Simulation summary

r2SCAN+rVV10 gives Sn3PdRb [P63/mmc] a mean atomic volume of 26.5 Å³/atom.
DFT-r2SCAN gives Li10Ge5IrO18 [P1] a cohesion energy of 4.68 eV atom⁻¹.
DFT-r2SCAN gives MgCa2Li [P4/mmm] a net spin moment of 0.00 μB/atom.
DFT-HSE06 predicts that NiPbF6 [R-3] has a theoretical band-gap energy of 2.93 eV.
r2SCAN+U+rVV10 predicts that MnKO2 [Pnma] has a largest atomic magnetic moment of 3.30 μB, a Js of 0.00 T and a min(E_non-FM) − EFM of -54.1 meV per magnetic atom.
DFT-PBE predicts that GaPdHf [P-62c] has a K0 of 144 GPa.
DFT-PBE predicts that LuBi2O4Cl [P4/mmm] has a mass density of 8.47 g/cm³, a formation energy with respect to competing phases of -41 meV per atom and a cohesion energy of 4.89 eV atom⁻¹.
DFT-r2SCAN gives Fe4Cs3S6 [C2/m] a largest atomic magnetic moment of 3.38 μB, a Js of 0.00 T and a min(E_non-FM) − EFM of -199 meV per magnetic atom.
r2SCAN+rVV10 predicts that PbFeSbBr7 [P-1] has a mean atomic volume of 31.5 Å³/atom.
DFT-r2SCAN predicts that Nb4SrO6 [P4/mmm] has a net spin moment of 0.00 μB/atom.
DFT-r2SCAN gives CdPd2Ti6 [I4/mmm] a K0 of 132 GPa.
DFT-r2SCAN predicts that TlBI4 [I41/amd] has a mass density of 4.72 g/cm³, a formation energy with respect to competing phases of 49 meV per atom and a cohesion energy of 2.49 eV atom⁻¹.
DFT-r2SCAN predicts that IrCoFe2 [P4/mmm] has a mass density of 12.01 g/cm³, a formation energy with respect to competing phases of 21 meV per atom, a cohesion energy of 5.48 eV atom⁻¹ and a DOS at EF of 0.67 per eV per atom.
DFT-PBE predicts that Mg2IrH7 [Fm-3m] has a theoretical band-gap energy of 2.26 eV.
DFT-HSE06 gives CaSr3N2Cl2 [Cm] a heat of formation of -1.50 eV atom⁻¹.
DFT-r2SCAN gives PdCoLiF6 [R3] a mean atomic volume of 12.1 Å³/atom.